DFT results

| formula | system | theory | remark | coverage-induced shift of the transition-state energy from its clean-surface value, both relative to the gas phase [eV] |
|---|---|---|---|---|
| reaction MoF₆* + B* → MoF₅* + BF* on Mo(321) precovered with 16.2 B per nm² | surface cell area 1.11 nm² | optB88-vdW//rev-vdW-DF2 | the same calculation in rev-vdW-DF2 missed its lab check on clean surfaces' barriers; the search may have missed a lower arrangement of the layer; the clean surface's value is doubtful; it binds differently on the clean surface | 1.69 |